Calculated properties

B3LYP-D4/C-PCM with no outer waters predicts that aqueous [Au(C10H13N2O8)(OH)]³⁻ (linear, singlet, ligand bound by 1 carboxyl O, protonated at amine N; ligand, in any protonation state: ethylenediaminetetraacetate) has a r(Au–O_carboxyl) of 2.052 Å and a d(Au–OH) of 2.012 Å.